Computed values

Task: estimate the rev-vdW-DF2 result for the reaction SiH2I2* → SiH2I* + I* on Si-terminated CoSi2(111) precovered with 3.4 (EtCp) per nm² (1.49 nm² cell) (remark: this method missed its lab check on clean surfaces' barriers; the layer rearranges into a higher form than its reference, and a lower one may exist; the layer has a lower arrangement that the search missed; a lower path may have been missed; no saddle, and the path may rise further).
Answer: energy at the proposed path's maximum minus that of the non-interacting adsorbed products 2.96 eV

Q: What does RPBE//rev-vdW-DF2 give for H loss from Si3H8* to give SiH3SiH2SiH2* and H* on the Si-terminated (110) facet of Mo3Si already carrying 5.9 I adatoms per nm² (surface cell area 1.35 nm²) (remark: the barrier may be far too high, as the top wasn't joined to the reactant; getting through the layer probably has a higher barrier; no saddle, as the path falls straight to the products)?
A: The energy at the proposed path's maximum minus that of the non-interacting adsorbed products is 0.41 eV and the E_a,app along the proposed path (gas-phase reactant as reference) is 1.89 eV.

Q: What does rev-vdW-DF2 give for the reaction Si3H8* → SiH3SiH2SiH2* + H* on Si-terminated NbSi2(10-12) precovered with 9.1 Cl per nm² (1.53 nm² cell) (remark: this method missed its lab check on clean surfaces' barriers; the surface itself rearranges; the layer rearranges into a lower form than its reference; the layer rearranges into a higher form than its reference, and a lower one may exist; the layer has a lower arrangement that the search missed; the search may have missed a lower arrangement of the layer; may include a further rebuilding of the surface; the barrier may be far too high, as the top wasn't joined to the reactant; getting through the layer probably has a higher barrier; no saddle, as the path falls straight to the products; further bonds break past the saddle)?
A: The energy at the proposed path's maximum minus that of the non-interacting adsorbed products is 1.38 eV.

Task: estimate the optB88-vdW//rev-vdW-DF2 result for the surface reaction H2(a) → 2 H(a) on rhodium (211) precovered with 2.2 MeCp per square nanometre (surface cell area 1.78 nm²) (remark: the same calculation in rev-vdW-DF2 missed its lab check on clean surfaces' barriers; no saddle, as the path falls straight to the products).
Answer: energy at the proposed path's maximum minus that of the non-interacting adsorbed products 0.62 eV

Q: What does optB88-vdW//rev-vdW-DF2 give for the surface reaction Si2H6(ads) → 2 SiH3(ads) on Si-terminated NiSi2(111) with 5.2 CH2CHCH2 per nm² coadsorbed (surface cell area 1.15 nm²) (remark: the same calculation in rev-vdW-DF2 missed its lab check on clean surfaces' barriers; the surface itself rearranges; the layer has a lower arrangement that the search missed; counts from the reactant's rearranged layer; the search may have missed a lower arrangement of the layer; no saddle, and the path may rise further)?
A: The energy at the proposed path's maximum minus that of the non-interacting adsorbed products is 2.67 eV.

Q: What does rev-vdW-DF2 give for the SiHI2–H bond-breaking step SiH2I2* → SiHI2* + H* on Si-terminated TaSi2(10-12) with 3.9 N(CH3)2 nm⁻² preadsorbed (surface cell area 1.53 nm²) (remark: this method missed its lab check on clean surfaces' barriers; the surface itself rearranges; the layer rearranges into a higher form than its reference, and a lower one may exist; the barrier may be far too high, as the top wasn't joined to the reactant; no saddle, as the path falls straight to the products)?
A: The energy at the proposed path's maximum minus that of the non-interacting adsorbed products is 0.80 eV.

Q: What does RPBE//rev-vdW-DF2 give for the reaction Ru(Me-amd)* → Ru* + Me-amd* on Ru(10-15) precovered with 13.3 O per nm² (1.35 nm² cell, Me-amd: N,N'-dimethylacetamidinate) (remark: the layer rearranges into a higher form than its reference, and a lower one may exist; the search may have missed a lower arrangement of the layer; no saddle, and the path may rise further)?
A: The energy at the proposed path's maximum minus that of the non-interacting adsorbed products is 0.01 eV.

Task: estimate the rev-vdW-DF2 result for the reaction Al(CH3)3* → Al(CH3)2* + CH3* on Al/Co-terminated CoAl(110) precovered with 14.3 Al per nm² (0.91 nm² cell) (remark: this method missed its lab check on clean surfaces' barriers; an adsorbed state may be short-lived; no saddle, as the path falls straight to the products; DFT didn't follow the whole path; the top lies below the separated reactants or products).
Answer: energy at the proposed path's maximum minus that of the non-interacting adsorbed products 0.24 eV

Q: What does RPBE//rev-vdW-DF2 give for the step RuCl4* → RuCl3* + Cl* on Si-precovered CsCl-type RuSi(110) (Ru/Si termination, 14.4 Si nm⁻²) (surface cell area 0.97 nm²) (remark: the surface itself rearranges; the layer rearranges into a higher form than its reference, and a lower one may exist; an adsorbed state may be short-lived; no saddle was found on the path; further bonds break past the saddle)?
A: The energy at the proposed path's maximum minus that of the non-interacting adsorbed products is 4.58 eV.

Q: What does r2SCAN+rVV10//rev-vdW-DF2 give for the reaction Al(CH3)3* → Al(CH3)2* + CH3* on Al-terminated Al3Ti(110) precovered with 3.6 N(CH3)2 per nm² (1.4 nm² cell) (remark: the same calculation in rev-vdW-DF2 missed its lab check on clean surfaces' barriers; the layer rearranges into a higher form than its reference, and a lower one may exist; an adsorbed state may be short-lived; the barrier may be far too high, as the top wasn't joined to the reactant; no saddle, as the path falls straight to the products; further bonds break past the saddle)?
A: The energy at the proposed path's maximum minus that of the non-interacting adsorbed products is 1.21 eV.